Computed values

Calculations on MoO(HCl)(NH2)Cl3 adsorbed on Mo/N-terminated β-Mo2N(001) with rev-vdW-DF2 (remark: this method missed its lab check; some starts fell apart, so it may be short-lived) yield a formation energy relative to Mo(s), HCl(g), NH₃(g), H₂O(g) and H₂(g) of -5.00 eV.

With r2SCAN+rVV10//rev-vdW-DF2, we obtain for SiCl adsorbed on the (111) face of NiSi terminated by both nickel and silicon and already bearing 13.0 silicon adatoms per square nanometer (cell cross-section 1.16 nm^2) (remark: the same calculation in rev-vdW-DF2 missed its lab check on clean surfaces) a reaction energy to form it from the gases SiH₄, HCl and H₂ of -1.09 eV and a change in adsorbate binding energy from the clean surface (positive = weakened, negative = strengthened) of 0.97 eV.

With HSE, we obtain for a substitutional fluorine impurity (F_O) in amorphous In-Ga-Zn-O of composition In:Ga:Zn = 3:1:1 (site: O, original neighbors: Zn 1.96 Å, Zn 2.06 Å, In 2.08 Å, Zn 2.14 Å, Fermi level: CBM, reference states: ½F₂ and ½O₂) (remark: a learned potential made the glass; not checked against measurements; one site in one model) a defect formation energy, q = +1 of -1.51 eV.

Calculations on CHCCCHCHC on Al/Ir-terminated IrAl(110) with rev-vdW-DF2 (remark: this method missed its lab check) yield a formation energy referenced to gas-phase CH₄ and H₂ of 7.98 eV.

With optB88-vdW//rev-vdW-DF2, we obtain for CC(O)O adsorbed on Mo(321) (remark: the same calculation in rev-vdW-DF2 missed its lab check) a reaction energy to form it from the gases CH₄, H₂O and H₂ of 0.81 eV.

Calculations on CH₃C(CH₃)N on N/Ti-terminated TiN(100) with optB88-vdW//rev-vdW-DF2 (remark: the same calculation in rev-vdW-DF2 missed its lab check) yield a reaction energy to form it from the gases CH₄, NH₃ and H₂ of 2.35 eV.

Calculations on interstitial Cl in amorphous In-Ga-Zn oxide (In:Ga:Zn = 1:3:2) (at a site where it rests at charge -1 as a chloride ion, with Cl bonded to Ga at 2.52 Å, Ga at 2.59 Å, Zn at 2.67 Å, Fermi level at the conduction band minimum, against ½Cl2) with HISS (remark: a learned potential made the glass; not checked against measurements; one site in one model) yield a defect formation energy, q = -1 of -1.41 eV.

With r²SCAN, we obtain for interstitial H near the interface of amorphous HfO2 on amorphous InGaZn4O7 (5.8 Å into the amorphous InGaZn4O7 from interface 1, bonded to 1 O at charge +1, bonded to 1 In at charge -1, Fermi level at the VBM of amorphous InGaZn4O7, against H2 molecules) (remark: one site in one model; not checked against measurements) a formation energy (q = +1) of -1.63 eV and a formation energy (q = -1) of 2.86 eV.

With HISS, we obtain for oxygen interstitial (O_i) in amorphous In-Ga oxide with In:Ga = 2:1 (site where it relaxes to a peroxide ion in the 0 charge state, one O coordinated to In at 2.15 and 2.15 Å, the other to Ga at 1.93 Å and In at 2.30 Å, Fermi level at the CBM, relative to ½O₂) (remark: a learned potential made the glass; not checked against measurements, and a related check on crystals missed; one site in one model) a defect formation energy, q = 0 of 1.13 eV and a defect formation energy, q = -2 of -0.79 eV.

Calculations on Al(CH3CH(CH3)O)(N(CH3)2) adsorbed on Al-terminated γ-TiAl(110) with rev-vdW-DF2 (remark: this method missed its lab check) yield a formation energy relative to Al(s), CH₄(g), H₂O(g), NH₃(g) and H₂(g) of 0.80 eV.

Calculations on V_Rh at the fcc Rh(110) surface (bulk-terminated surface) with RPBE (remark: not checked against measurements) yield an E_f (relative to bulk) of 0.46 eV.

With optB88-vdW//rev-vdW-DF2, we obtain for CHCHCO(ads) on Co(0001) (remark: the same calculation in rev-vdW-DF2 missed its lab check) a reaction energy to form it from the gases CH₄, H₂O and H₂ of 3.56 eV.

With RPBE//rev-vdW-DF2, we obtain for CHCHC adsorbed on Al-terminated RuAl(100) (remark: the same calculation in rev-vdW-DF2 missed its lab check) a formation energy referenced to gas-phase CH₄ and H₂ of 5.03 eV.

Calculations on the nitrogen-on-oxygen substitutional defect in In₂O₃ (amorphous) (O site whose first shell was In at 2.15, 2.17, 2.20 and 2.33 Å, electron chemical potential at the CBM, atomic chemical potentials set by ½N₂ and ½O₂) with r²SCAN (remark: a learned potential made the glass; not checked against measurements, and a related check on crystals missed; one site in one model) yield a defect formation energy, q = +1 of 5.18 eV and a defect formation energy, q = -1 of 4.37 eV.

Calculations on SiH3SiH2SiH2 adsorbed on Ru/Si-terminated CsCl-type RuSi(110) with optB88-vdW//rev-vdW-DF2 (remark: the same calculation in rev-vdW-DF2 missed its lab check; an adsorbate has partly split) yield a formation energy referenced to gas-phase SiH₄ and H₂ of -2.93 eV.

With HISS, we obtain for the N-for-O substitution in amorphous In-Zn oxide with 1 In to every 1 Zn (nearest neighbors of the original O atom: Zn (1.95 Å), In (2.07 Å), Zn (2.08 Å), In (2.14 Å), E_F = E_C, vs. ½N₂ and ½O₂) (remark: a learned potential made the glass; not checked against measurements, and a related check on crystals missed; a single hole may be bound too weakly; one site in one model) a defect formation energy, q = 0 of 5.10 eV.